1. Ag₂Al₃Ni [P3m1]: MACE-MPA-0 (machine-learned potential) formation energy from the elements -0.07 eV/atom
2. As₂CsLi₄Rb [Pmm2]: MACE-MPA-0 (machine-learned potential) formation energy from the elements -0.57 eV/atom